ScMgZr (P4mm, No. 99); anisotropic Eliashberg theory in PBEsol; superconducting transition temperature from anisotropic Eliashberg theory: 1.7 K
wurtzite MgS; PBEsol, for one domain at 0 K; magnitude of the longitudinal piezoelectric coefficient d33 along c: 17.6 pC/N
AgCuGa2Se4 (I-4, No. 82); hybrid DFT (HSE06); calculated smallest direct gap: 1.32 eV; mass density: 5.51 g/cm^3; energy above the lowest-energy combination of other phases: 10 meV atom⁻¹
tetragonal YSi2; DFT (r2SCAN); mass density: 4.19 g/cm^3; energy above the lowest-energy combination of other phases: 78 meV atom⁻¹; atomization energy per atom: 5.05 eV atom⁻¹; DOS(EF): 0.41 per eV per atom [experimental value: density 4.39 g/cm³ (tetragonal, theoretical density)]
KRuHgAs (P4/nmm, No. 129); DFT (r2SCAN); mass density: 6.60 g/cm^3; energy above the lowest-energy combination of other phases: 13 meV atom⁻¹; atomization energy per atom: 3.02 eV atom⁻¹; DOS(EF): 0.38 per eV per atom
Ba3CaMoO7 (P21); DFT (r2SCAN); mass density: 5.45 g/cm^3; energy above the lowest-energy combination of other phases: 123 meV atom⁻¹; atomization energy per atom: 5.60 eV atom⁻¹
Cd2Cl3 (C2/m, No. 12); derived from perturbation theory for the dielectric response (r2SCAN); in-plane optical anisotropy Δn: 0.032
LaBiO2Te (Cmcm, No. 63); r2SCAN+rVV10; formation energy from the elements: -2.2 eV atom⁻¹
RbSO2F (Cm, No. 8); hybrid DFT (HSE06); calculated band gap: 5.1 eV
Nd3LuN4 (P4/mmm, No. 123), temperature: 600, doping: 20; DFT (r2SCAN); inertial (conductivity) effective mass at 600 K with 10²⁰ electrons/cm³: 0.21 m_e; n-type Fermi surface complexity factor Nv*K* at 10²⁰ cm⁻³ and 600 K: 3.7; maximum n-type power factor along the best axis at 600 K (τ = 10 fs): 20.1 μW/(cm K²); conductivity effective mass at a hole concentration of 10²⁰ cm⁻³ and 600 K: 0.51 m_e; Nv*K* for holes (p = 10²⁰ cm⁻³, T = 600 K): 5.7; peak thermoelectric power factor (PF) for holes along the most favourable axis at 600 K with a constant relaxation time of 10 fs: 76.5 μW/(cm K²)
LaPtAs (I4_1md, No. 109); DFT (r2SCAN); magnetic moment per atom: 0.0 μ_B/atom
SnGeI4 (Pmm2, No. 25); rev-vdW-DF2; mean atomic volume: 39 Å³ per atom
BaLaCu2Sb2 (P-3m1, No. 164); DFT (r2SCAN); magnetic moment per atom: 0.0 μ_B/atom
SmPdSn (Pnma, No. 62); DFT (r2SCAN); mass density: 9.09 g/cm^3; energy above the lowest-energy combination of other phases: -89 meV atom⁻¹; DOS(EF): 0.54 per eV per atom
Pb3Zn17S17 (P3m1, No. 156), wavelength: 555, thickness: 200; DFT (r2SCAN); smallest principal plasma frequency ħω_p: 0.00 eV; plasma frequency anisotropy ωp,mid/ωp,max along the principal axes: 1; R at 555 nm: 19 %; plasmonic FOM (−Re ε/Im ε) at 555 nm: 0.00; L*: 51; redness (a*): 4
KIrPbH6 (P4/nmm, No. 129); DFT (r2SCAN); formation energy from the elements: -0.2 eV atom⁻¹